{"compound": "gaseous YS", "system": "name: yttrium monosulfide", "method": "B2GP-PLYP-D3(BJ)//ωB97X-D3(BJ)", "remark": "not checked against measurements", "vertical ionization energy [eV]": 6.33, "adiabatic ionization energy [eV]": 6.34, "vertical electron affinity [eV]": 1.52, "adiabatic electron affinity [eV]": 1.59, "anion vertical detachment energy [eV]": 1.60}
{"compound": "gaseous TaOI", "system": "name: iodooxotantalum", "method": "CCSD(T)//ωB97X-D3(BJ)", "remark": "not checked against measurements; a ground state's spin is unsure", "vertical ionization energy [eV]": 7.72, "adiabatic ionization energy [eV]": 7.61, "adiabatic electron affinity [eV]": 2.05}